Compound & Space group & Theory & Density of states within about 0.2 eV of the Fermi level [states/eV per atom] \\
\hline
Hf-Ir compound HfIr$_{2}$ & Cmmm, No. 65 & OFR2 & 0.594 \\